Computed values

VCrPd6 in P4/mmm was studied in r2SCAN, where its logarithmic volume derivative of the magnetic moment equals 0.84 and its bulk modulus of elasticity equals 174 GPa.

ScMg₃ in P4/mmm was studied in r2SCAN, where its logarithmic volume derivative of the magnetic moment equals 1.43 and its bulk modulus of elasticity equals 43.5 GPa.

NbNiSi₂ in P4/nmm was studied in r2SCAN, where its logarithmic volume derivative of the magnetic moment equals 0.22 and its bulk modulus of elasticity equals 183 GPa.

Within r2SCAN, RhOF in P21 is found to have a logarithmic volume derivative of the magnetic moment of 0.71 and a bulk modulus of elasticity of 139 GPa.

CoFeP₂O₇ in P1 was studied in r2SCAN+U, where its logarithmic volume derivative of the magnetic moment equals 0.03 and its bulk modulus of elasticity equals 114 GPa.

LaMnFeSi2 in I-4m2 was studied in r2SCAN, where its logarithmic volume derivative of the magnetic moment equals 0.99 and its bulk modulus of elasticity equals 91.7 GPa.

Within r2SCAN, C15b PrMgNi₄ (remark: 4f moments left out) is found to have a logarithmic volume derivative of the magnetic moment of 2.58 and a bulk modulus of elasticity of 123 GPa.

Within r2SCAN, MnZn₅ in Cmmm is found to have a logarithmic volume derivative of the magnetic moment of 0.80 and a bulk modulus of elasticity of 92.1 GPa.

Within r2SCAN+rVV10, Ca5Sb2 in C2/c is found to have a logarithmic volume derivative of the magnetic moment of 0.00 and a bulk modulus of elasticity of 28.7 GPa.

Ca₆IrZn in Amm2 was studied in r2SCAN, where its logarithmic volume derivative of the magnetic moment equals -1.69 and its bulk modulus of elasticity equals 25.6 GPa.

Ca₅Zn₂Bi in I4/mcm was studied in r2SCAN, where its logarithmic volume derivative of the magnetic moment equals -0.73 and its bulk modulus of elasticity equals 31.1 GPa.

Ti3Co in Cmcm was studied in r2SCAN, where its logarithmic volume derivative of the magnetic moment equals 3.15 and its bulk modulus of elasticity equals 129 GPa.